First-principles data

Formula & Space group & Case & Functional & Mean atomic volume [Å³/atom] \\
\hline
Ru$_2$Ir$_9$Co & #123 & (100) biaxial strain, ε = +1% & SevenNet-l3i5 (machine-learned potential) & 14.3 \\